Task: estimate the r²SCAN+rVV10 result for orthorhombic Na4Au2BiSb [Amm2].
Answer: mean Bader basin volume (Na) 10.5 Å³, mean Bader basin volume (Au) 34.1 Å³, mean Bader basin volume (Bi) 48.2 Å³ and mean Bader basin volume (Sb) 46.2 Å³